MACE-MPA-0 (machine-learned potential) gives In incorporated on the Zn sublattice (site 3 of 3) in Zn7Al [No. 187] (site fraction 1/21) a substitution energy of 0.55 eV.
TM predicts that a neutral O interstitial in HfRhSn [No. 190] (36 atoms per supercell) has a density of states within about 0.4 eV of the Fermi energy of 0.340 states/eV per atom.
r²SCAN predicts that a sheet of ScHfTe4 [P2/m] (3 layers) has a work function Φ of 5.68 eV.
r²SCAN predicts that a neutral As vacancy (site 5 of 5) in Ga4Al3P2As5 [No. 8] (42 atoms per supercell) has a calculated largest energy gap near the Fermi level of 0.706 eV and a calculated E_LUMO − E_HOMO of 0.394 eV.
r²SCAN gives a neutral N interstitial in ScNb2Rh9 [P4/mmm] (48-atom cell) a density of states within about 0.4 eV of the Fermi energy of 0.646 states/eV per atom.
r²SCAN gives the Bi2CuO4 (100) surface [No. 139] (5.9 Å slab) a density of states within about 0.2 eV of the Fermi energy of 0.238 states/eV per atom.
r²SCAN+rVV10 gives MgI2 [R-3m] a hole eff. mass (directional harmonic avg.) of 0.746 m0.
vdW-DF3-opt2 gives the W7Ag (100) surface [No. 65] (7.9 Å slab) a work function Φ of 4.52 eV.
PET-OMAD-S (machine-learned potential) gives Zr2ZnIn [No. 47] a heat of formation of -0.32 eV per atom.
r²SCAN gives the (100) surface of Ag2CuSn [Pmmn] (6.9 Å film) a work function Φ of 4.53 eV.
r²SCAN predicts that Sn5Si4Ge [Cm] has an average distance d_avg from Ge to the 4 nearest atoms of 2.513 angstrom and an average distance d_avg from Si to the 4 nearest atoms of 2.538 angstrom.
r²SCAN+SOC gives the Hf2PdCu (110) surface [No. 123] (9.2 Å slab) a density of states within about 0.2 eV of the Fermi energy of 1.030 states/eV per atom.